Task: estimate the r2SCAN+rVV10//rev-vdW-DF2 result for CH2C adsorbed on Rh(211) (remark: the same calculation in rev-vdW-DF2 missed its lab check; the slab's lower magnetic state isn't used).
Answer: ΔEf [CH4(g)/H2(g) reference] 1.50 eV

Q: What does DD-PBE0 give for N on O's site in amorphous In-Ga-Zn oxide (In:Ga:Zn = 2:1:2) (mean over sites, Fermi level at the conduction band minimum, against ½N2 and ½O2) (remark: a learned potential made the glass; not checked against measurements, and a related check on crystals missed; a single hole may be bound too weakly)?
A: The formation energy at charge 0 is 4.74 eV.

Q: What does r2SCAN meta-GGA give for an O vacancy near the interface of amorphous Al2O3 on amorphous InGa3Zn2O8 (1.2 Å into the amorphous Al2O3 from interface 2, at a site bonded to 3 Al, Fermi level at the VBM of amorphous InGa3Zn2O8, against O2 molecules) (remark: one site in one model; a nearby site is lower; a lower state of another sort isn't counted; not converged with the cell's size; a lower structure may be missing; not checked against measurements)?
A: The formation energy of the defect with charge q = +2 is 0.02 eV.

Q: What does RPBE//rev-vdW-DF2 give for CCH2CH2CCCH2CHC on the (211) surface of iridium (remark: the same calculation in rev-vdW-DF2 missed its lab check)?
A: The ΔEf [CH4(g)/H2(g) reference] is 8.65 eV.